We ran PBE on rhombohedral ordered LiCl0.8Br0.2 (space group R-3m) and found that its K0 is 30 GPa. We ran PBEsol on orthorhombic ordered Hf0.5Zr0.5O2 (space group Pmmn) (under biaxial strain of +2% in the (001) plane, other dimensions fixed) (remark: doubtful) and found that its directional harmonic mean hole mass ⟨1/mh*⟩⁻¹ is 1.396 mₑ. When orthorhombic B2 Ca1 Li4 O6 (space group Pnnm) ((100)-plane biaxial strain: -1.5%) is calculated with PBE, the V/N is 10.1 Å³/atom. When Ga5AlN6 (space group R3) is calculated with GFN1-xTB (tight binding) (remark: without LO-TO splitting), the top zone-centre optical mode is 500 1/cm. When Sn3As4 (space group P63/m) is calculated with LDA, the density of states within about 0.4 eV of the Fermi energy is 0.306 states/eV per atom, the elastic tensor component C11 is 43.10 GPa, the elastic tensor component C12 is 26.48 GPa, the elastic tensor component C13 is 23.02 GPa, the elastic tensor component C33 is 57.09 GPa and the elastic tensor component C44 is -0.11 GPa. When rhombohedral Al5 In2 P7 (space group R3m) is calculated with PBEsol, the directional harmonic mean hole mass ⟨1/mh*⟩⁻¹ is 0.352 mₑ. We ran PBEsol on monoclinic Co1 Ir1 Si2 (space group P21) ((001)-plane biaxial strain: +3.6%) and found that its V/N is 12.4 Å³/atom. When Co3Zn2O8 (space group P63mc) is calculated with r2SCAN, the magnetic moment is 0.23 μ_B/atom.